Simulation summary

Q: What does r²SCAN give for an indium dopant on a silver site in FePd9Ag2 (space group #123) (1 in 4)?
A: The density of states N(E) averaged over approximately E_F ± 0.4 eV is 0.802 states/eV per atom, the spin polarization near the Fermi level is -23.40 %, the total magnetic moment per cell is 10.42 μ_B and the largest atomic spin magnetic moment is 3.592 μ_B.

Task: estimate the r2SCAN+SOC result for Sb substituting for As in Y2ScAs2 (space group P4/mbm) (1 in 12) (remark: doubtful: it includes the strain energy of another functional's geometry).
Answer: substitution energy 1.0 eV

Task: estimate the CAM-B3LYP+SOC result for InGa5AlSb7 (space group Cm) (far pair).
Answer: calculated widest gap in the density of states around E_F 2.684 eV and calculated energy of the lowest unoccupied state relative to the highest occupied state 2.684 eV

Q: What does mBEEF give for Cl substituting for Se in Hg4SeTe3 (space group Pmn21) (1 in 4) (remark: doubtful: it includes the strain energy of another functional's geometry)?
A: The substitution energy is -0.4 eV.

Q: What does PET-OMAD-S (machine-learned potential) give for a gallium dopant on a germanium site in Mg2Rh5B2Ge (space group #127) (1 in 4)?
A: The substitution energy is -0.2 eV.

Task: estimate the GGA-PBEsol result for a neutral Zr vacancy in Zr2Ir2CoNiAl2 (space group P-4m2) (32-atom cell) (remark: doubtful).
Answer: total magnetic moment per cell 2.703 μ_B

Task: estimate the HLE17 result for Mg4AsSe2I (space group #82).
Answer: m_e* 0.23 m₀

Q: What does LDA give for the (010) facet of ordered W0.6Mo0.4 (space group #69) (8.9 Å film) (remark: doubtful)?
A: The density of states N(E) averaged over approximately E_F ± 0.2 eV is 0.861 states/eV per atom.

Task: estimate the r2SCAN-L result for a scandium dopant on a tantalum site in TaCo2Cu (space group #225) (1 in 8) (remark: doubtful: the average over energy may be far from the value at the Fermi level itself, and can even change the other way).
Answer: density of states N(E) averaged over approximately E_F ± 0.4 eV 0.659 states/eV per atom

Task: estimate the GGA-PBEsol result for a molybdenum dopant on an aluminum site in zinc-blende AlSb (1 in 16).
Answer: total magnetic moment per cell 1 μ_B and largest atomic spin magnetic moment 0.750 μ_B

Q: What does HSE06 give for the (11-20) surface of NiAuAgIn2 (space group P3m1) (6.6 Å film) (remark: doubtful: it includes the strain energy of another functional's geometry)?
A: The surface energy is 0.9 J/m2.

Task: estimate the r²SCAN result for a lutetium dopant on a bismuth site in α-BiFeO3 (1 in 8).
Answer: substitution energy -6.0 eV